| Compound | Case | Functional | Remark | ⁶⁷Zn quadrupolar coupling constant C_Q [MHz] |
|---|---|---|---|---|
| amorphous Ga-Zn oxide (Ga:Zn = 1:5) | Zn atom (bonded to 4 O at 1.90 to 2.07 Å) (the higher in coupling of 2 such), defect-free, quenched sample 3 | HSE06 on r²SCAN geometries | such values missed their lab check; a learned potential made the glass | 27.6 |